crystal, system, functional, remark, harmonic wavenumber [cm-1]
α-cristobalite SiO2(101) surface with 4.9 single silanol groups per nm², "band of the wag of SiH2 bonded to N and O (mixed with the C-C stretch of CH3 bonded to C; one mode per cell) at the reacting site after the step O-SiMe3* + SiH2(NEt2)2 → O-SiH2(NEt2)* + SiMe3(NEt2) (earlier: SiMe3(NMe2) binds at O-H and loses NMe2 as HNMe2), slab model with a cell area of 1.6 nm²", rev-vdW-DF2, such values missed their lab check in r2SCAN+rVV10; the product may have lower forms, 899